First-principles data

Formula	System	Method	Remark	Initial-state contribution to the O 1s binding energy shift from the average over O atoms in the defect-free film [eV]	Initial-state O 1s core-level binding energy shift relative to the same atom in the defect-free structure [eV]
amorphous In2O3	O atom (bonded to 3 In; 3.85 Å from the defect) at interstitial H (charge +1; as a hydroxyl; nearest metals In at 2.6 Å, In at 2.7 Å, In at 2.7 Å, In at 2.9 Å and In at 2.9 Å)	r²SCAN	not checked against measurements; a learned potential made the glass; without the cell's charged background, about 0.2 eV higher per unit of positive charge; with the core hole its sign may differ	-0.22	0.50
amorphous phase of In-Ga-Zn-O with 1:3:6 cation stoichiometry	O atom (bonded to 2 Ga and 1 Zn; 3.76 Å from the defect) at interstitial H (charge -1; as a hydroxyl; nearest metals Zn at 2.4 Å, In at 2.6 Å, Ga at 2.6 Å, Ga at 2.6 Å and Zn at 2.7 Å)	r²SCAN	not checked against measurements; a learned potential made the glass; metals trap two of the electrons, and in HSE06 such forms are almost never as stable as charge +1; without the cell's charged background, about 0.2 eV higher per unit of positive charge; with the core hole its sign may differ	0.26	0.06
amorphous In-Ga oxide (In:Ga = 1:2)	O atom (bonded to 2 In and 1 Ga; 3.96 Å from the defect) at an O vacancy (charge +2; the missing O was bonded to 2 In and 1 Ga; nearest metals In at 1.6 Å, Ga at 2.6 Å, In at 2.6 Å, Ga at 3.1 Å and Ga at 3.6 Å)	r²SCAN	not checked against measurements; a learned potential made the glass; includes a lasting rearrangement of the glass; without the cell's charged background, about 0.2 eV higher per unit of positive charge; with the core hole its sign may differ	-0.03	0.21
amorphous gallium-zinc oxide (1:1 Ga:Zn)	O atom (bonded to 2 Ga and 2 Zn; to 2 Ga and 1 Zn without the defect; 2.84 Å from the defect) at interstitial H (charge -1; as a hydroxyl; nearest metals Zn at 2.5 Å, Ga at 2.6 Å, Ga at 2.6 Å, Zn at 2.7 Å and Zn at 2.9 Å)	r²SCAN	not checked against measurements; a learned potential made the glass; metals trap two of the electrons; without the cell's charged background, about 0.2 eV higher per unit of positive charge; with the core hole its sign may differ	-0.31	-0.23
amorphous phase of In-Ga-Zn-O with 2:1:3 cation stoichiometry	O atom (bonded to 2 In, 1 Ga and 1 Zn; 3.93 Å from the defect) at interstitial H (charge +1; as a hydroxyl; nearest metals Zn at 2.4 Å, Zn at 2.4 Å, In at 2.5 Å, In at 2.6 Å and In at 2.7 Å)	r²SCAN	not checked against measurements; a learned potential made the glass; without the cell's charged background, about 0.2 eV higher per unit of positive charge; with the core hole its sign may differ	0.07	0.37
amorphous phase of In-Ga-Zn-O with 1:4:1 cation stoichiometry	O atom (bonded to 2 Ga and 1 Zn; 2.65 Å from the defect) at an O vacancy (charge 0; the missing O was bonded to 2 Ga and 1 Zn; nearest metals Ga at 1.5 Å, Ga at 1.6 Å, Zn at 2.7 Å, Ga at 3.0 Å and Ga at 3.5 Å)	r²SCAN	not checked against measurements; a learned potential made the glass; with the core hole its sign may differ	0.14	0.55
amorphous phase of In-Ga-Zn-O with 1:1:2 cation stoichiometry	O atom (bonded to 1 Ga and 2 Zn; 2.87 Å from the defect) at an O vacancy (charge +2; the missing O was bonded to 1 Ga and 3 Zn; nearest metals Zn at 1.7 Å, Zn at 2.4 Å, Ga at 2.4 Å, Zn at 3.0 Å and Ga at 3.3 Å)	r²SCAN	not checked against measurements; a learned potential made the glass; includes a lasting rearrangement of the glass; without the cell's charged background, about 0.2 eV higher per unit of positive charge; with the core hole its sign may differ	-0.13	0.16
amorphous indium-gallium oxide (2:1 In:Ga)	O atom (bonded to 1 In and 2 Ga; to 2 In and 2 Ga without the defect; 2.53 Å from the defect) at interstitial H (charge -1; as H on metal; nearest metals In at 1.7 Å, In at 2.7 Å, In at 2.9 Å, In at 3.3 Å and In at 3.4 Å)	r²SCAN	not checked against measurements; a learned potential made the glass; usually not the lowest form at this charge; includes a lasting rearrangement of the glass; without the cell's charged background, about 0.2 eV higher per unit of positive charge; with the core hole its sign may differ	0.51	-0.35
amorphous phase of In-Ga-Zn-O with 1:2:1 cation stoichiometry	O atom (bonded to 1 In, 1 Ga and 1 Zn; to 2 In, 1 Ga and 1 Zn without the defect; 2.78 Å from the defect) at interstitial H (charge -1; as H on metal; nearest metals Zn at 1.6 Å, Ga at 1.8 Å, Ga at 2.6 Å, Ga at 3.2 Å and In at 3.2 Å)	r²SCAN	not checked against measurements; a learned potential made the glass; usually not the lowest form at this charge; includes a lasting rearrangement of the glass; without the cell's charged background, about 0.2 eV higher per unit of positive charge; with the core hole its sign may differ	-0.39	-0.25
amorphous indium-zinc oxide (1:1 In:Zn)	O atom (bonded to 1 In and 2 Zn; 3.20 Å from the defect) at interstitial H (charge -1; as H on metal; nearest metals Zn at 1.6 Å, Zn at 1.7 Å, In at 3.3 Å, Zn at 3.5 Å and In at 3.6 Å)	r²SCAN	not checked against measurements; a learned potential made the glass; usually not the lowest form at this charge; without the cell's charged background, about 0.2 eV higher per unit of positive charge; with the core hole its sign may differ	-0.07	-0.03
amorphous In-Ga oxide (In:Ga = 1:5)	O atom (neighbours Ga at 1.82 Å (which has 4 O), Ga at 1.86 Å (5 O), Ga at 2.10 Å (5 O); 2.21 Å from the defect) at an O vacancy (charge +2; the missing O was bonded to 3 Ga; nearest metals Ga at 2.0 Å, Ga at 2.0 Å, Ga at 2.3 Å, Ga at 2.8 Å and Ga at 3.0 Å)	r²SCAN	not checked against measurements; a learned potential made the glass; without the cell's charged background, about 0.2 eV higher per unit of positive charge; with the core hole its sign may differ	0.44	0.99
amorphous gallium-zinc oxide (1:5 Ga:Zn)	O atom (bonded to 4 Zn; 3.16 Å from the defect) at an O vacancy holding one H (charge -1; as H on metal; the missing O was bonded to 1 Ga and 3 Zn; nearest metals Ga at 1.6 Å, Zn at 1.8 Å, Zn at 2.1 Å, Zn at 2.7 Å and Ga at 3.2 Å)	r²SCAN	not checked against measurements; a learned potential made the glass; metals trap two of the electrons, and in HSE06 such forms are almost never as stable as charge +1; without the cell's charged background, about 0.2 eV higher per unit of positive charge; with the core hole its sign may differ	-0.14	0.07
amorphous In-Ga-Zn oxide (In:Ga:Zn = 1:3:2)	O atom (bonded to 2 Ga and 1 Zn; to 1 In, 2 Ga and 1 Zn without the defect; 3.66 Å from the defect) at an O vacancy holding one H (charge -1; as H on metal; the missing O was bonded to 2 In, 1 Ga and 1 Zn; nearest metals Ga at 2.1 Å, In at 2.2 Å, Zn at 2.2 Å, In at 2.4 Å and Zn at 3.2 Å)	r²SCAN	not checked against measurements; a learned potential made the glass; it may ionize in a larger cell; metals trap two of the electrons, and in HSE06 such forms are almost never as stable as charge +1; without the cell's charged background, about 0.2 eV higher per unit of positive charge; with the core hole its sign may differ	-0.42	-0.38
amorphous indium-zinc oxide (2:1 In:Zn)	O atom (bonded to 3 In and 1 Zn; to 4 In without the defect; 2.92 Å from the defect) at an O vacancy holding two H (charge 0; as two H on metals; the missing O was bonded to 4 In; nearest metals In at 1.9 Å, In at 2.1 Å, In at 2.4 Å, In at 2.6 Å and In at 3.4 Å)	r²SCAN	not checked against measurements; a learned potential made the glass; with the core hole its sign may differ	-0.23	-0.17
amorphous phase of In-Ga-Zn-O with 2:3:1 cation stoichiometry	O atom (bonded to 1 In and 2 Ga; 3.41 Å from the defect) at an O vacancy (charge 0; the missing O was bonded to 1 In, 2 Ga and 1 Zn; nearest metals In at 1.6 Å, Ga at 1.7 Å, Ga at 2.3 Å, Zn at 2.8 Å and Ga at 3.4 Å)	r²SCAN	not checked against measurements; a learned potential made the glass; with the core hole its sign may differ	-0.17	-0.10
amorphous gallium-zinc oxide (2:1 Ga:Zn)	O atom (bonded to 3 Ga and 1 Zn; 3.40 Å from the defect) at an O vacancy (charge +2; the missing O was bonded to 2 Ga and 2 Zn; nearest metals Ga at 2.2 Å, Zn at 2.4 Å, Ga at 2.4 Å, Zn at 2.7 Å and Zn at 2.8 Å)	r²SCAN	not checked against measurements; a learned potential made the glass; without the cell's charged background, about 0.2 eV higher per unit of positive charge; with the core hole its sign may differ	0.00	0.16
amorphous gallium-zinc oxide (5:1 Ga:Zn)	O atom (bonded to 2 Ga and 1 Zn; 3.97 Å from the defect) at an O vacancy with one H 2.9 Å away (charge -1; as H on metal; the missing O was bonded to 3 Ga; the metals nearest to the vacant site are Ga at 1.6 Å, Ga at 1.6 Å, Ga at 2.1 Å, Ga at 3.4 Å and Ga at 3.4 Å)	r²SCAN	not checked against measurements; a learned potential made the glass; metals trap two of the electrons; without the cell's charged background, about 0.2 eV higher per unit of positive charge; with the core hole its sign may differ	-0.19	-0.14
amorphous phase of In-Ga-Zn-O with 1:1:4 cation stoichiometry	O atom (bonded to 1 Ga and 3 Zn; 2.79 Å from the defect) at an O vacancy with one H 2.9 Å away (charge -1; as H on metal; the missing O was bonded to 4 Zn; the metals nearest to the vacant site are Zn at 1.1 Å, Zn at 1.6 Å, Zn at 2.2 Å, Zn at 3.2 Å and Zn at 3.3 Å)	r²SCAN	not checked against measurements; a learned potential made the glass; metals trap two of the electrons, and in HSE06 such forms are almost never as stable as charge +1; includes a lasting rearrangement of the glass; without the cell's charged background, about 0.2 eV higher per unit of positive charge; with the core hole its sign may differ	0.31	0.33
am-Ga2O3	O atom (bonded to 3 Ga; 3.68 Å from the defect) at interstitial H (charge -1; as H on metal; nearest metals Ga at 1.6 Å, Ga at 2.5 Å, Ga at 3.0 Å, Ga at 3.2 Å and Ga at 3.3 Å)	r²SCAN	not checked against measurements; a learned potential made the glass; usually not the lowest form at this charge; includes a lasting rearrangement of the glass; without the cell's charged background, about 0.2 eV higher per unit of positive charge; with the core hole its sign may differ	0.20	0.12
amorphous phase of In-Ga-Zn-O with 5:1:6 cation stoichiometry	O atom (bonded to 3 In and 1 Zn; 2.52 Å from the defect) at an O vacancy (charge +2; the missing O was bonded to 3 In; nearest metals In at 2.1 Å, In at 2.3 Å, In at 2.4 Å, In at 3.0 Å and In at 3.2 Å)	r²SCAN	not checked against measurements; a learned potential made the glass; without the cell's charged background, about 0.2 eV higher per unit of positive charge; with the core hole its sign may differ	0.20	0.52
amorphous gallium-zinc oxide (1:2 Ga:Zn)	O atom (bonded to 4 Zn; 2.82 Å from the defect) at an O vacancy holding two H (charge 0; as two H on metals; the missing O was bonded to 1 Ga and 3 Zn; nearest metals Ga at 1.7 Å, Zn at 2.2 Å, Zn at 2.4 Å, Zn at 2.5 Å and Zn at 3.3 Å)	r²SCAN	not checked against measurements; a learned potential made the glass; includes a lasting rearrangement of the glass; with the core hole its sign may differ	-0.21	0.22
amorphous indium-zinc oxide (5:1 In:Zn)	O atom (bonded to 3 In and 1 Zn; 3.65 Å from the defect) at interstitial H (charge -1; as a hydroxyl; nearest metals In at 2.4 Å, In at 2.7 Å, In at 2.8 Å, In at 2.8 Å and Zn at 3.2 Å)	r²SCAN	not checked against measurements; a learned potential made the glass; it may ionize in a larger cell; metals trap two of the electrons, and in HSE06 such forms are almost never as stable as charge +1; includes a lasting rearrangement of the glass; without the cell's charged background, about 0.2 eV higher per unit of positive charge; with the core hole its sign may differ	-0.05	0.09
amorphous In-Ga-Zn oxide (In:Ga:Zn = 3:2:1)	O atom (bonded to 2 In and 2 Zn; 3.31 Å from the defect) at an O vacancy (charge 0; the missing O was bonded to 1 In and 2 Ga; nearest metals Ga at 1.5 Å, In at 1.9 Å, Ga at 2.2 Å, Ga at 3.4 Å and Ga at 3.5 Å)	r²SCAN	not checked against measurements; a learned potential made the glass; with the core hole its sign may differ	-0.06	-0.06
amorphous phase of In-Ga-Zn-O with 2:1:2 cation stoichiometry	O atom (bonded to 2 Ga and 2 Zn; to 2 Ga and 1 Zn without the defect; 3.16 Å from the defect) at an O vacancy holding one H (charge -1; as H on metal; the missing O was bonded to 2 In and 2 Zn; nearest metals In at 2.0 Å, Zn at 2.0 Å, In at 2.1 Å, Zn at 2.3 Å and Ga at 3.4 Å)	r²SCAN	not checked against measurements; a learned potential made the glass; it may ionize in a larger cell; metals trap two of the electrons, and in HSE06 such forms are almost never as stable as charge +1; without the cell's charged background, about 0.2 eV higher per unit of positive charge; with the core hole its sign may differ	0.02	0.10
amorphous phase of In-Ga-Zn-O with 3:1:2 cation stoichiometry	O atom (bonded to 3 In; 3.93 Å from the defect) at interstitial H (charge -1; as H on metal; nearest metals Zn at 1.7 Å, In at 1.9 Å, In at 2.2 Å, In at 2.8 Å and In at 3.2 Å)	r²SCAN	not checked against measurements; a learned potential made the glass; usually not the lowest form at this charge; without the cell's charged background, about 0.2 eV higher per unit of positive charge; with the core hole its sign may differ	-0.37	-0.01
amorphous In-Ga-Zn oxide (In:Ga:Zn = 4:1:1)	O atom (bonded to 3 In; 3.67 Å from the defect) at interstitial H (charge -1; as H on metal; nearest metals Zn at 1.6 Å, In at 2.4 Å, Ga at 2.9 Å, In at 3.0 Å and In at 3.0 Å)	r²SCAN	not checked against measurements; a learned potential made the glass; usually not the lowest form at this charge; without the cell's charged background, about 0.2 eV higher per unit of positive charge; with the core hole its sign may differ	-0.23	0.02
low-density a-InGaZnO4 model with ρ = 5.53 g·cm⁻³	O atom (bonded to 1 In and 2 Ga; 2.86 Å from the defect) at an O vacancy with one H 3.2 Å away (charge -1; as H on metal; the missing O was bonded to 3 In and 1 Ga; the metals nearest to the vacant site are Zn at 1.4 Å, In at 1.8 Å, In at 2.3 Å, Ga at 3.0 Å and Ga at 3.5 Å)	r²SCAN	not checked against measurements; a learned potential made the glass; metals trap two of the electrons, and in HSE06 such forms are almost never as stable as charge +1; includes a lasting rearrangement of the glass; without the cell's charged background, about 0.2 eV higher per unit of positive charge; with the core hole its sign may differ	0.87	0.28
amorphous indium-zinc oxide (1:5 In:Zn)	O atom (bonded to 4 Zn; 3.85 Å from the defect) at an O vacancy holding two H (charge +2; as one H on metal and a hydroxyl; the missing O was bonded to 2 In and 2 Zn; nearest metals Zn at 1.8 Å, In at 2.4 Å, In at 2.4 Å, Zn at 2.8 Å and Zn at 3.6 Å)	r²SCAN	not checked against measurements; a learned potential made the glass; without the cell's charged background, about 0.2 eV higher per unit of positive charge; with the core hole its sign may differ	-0.33	0.09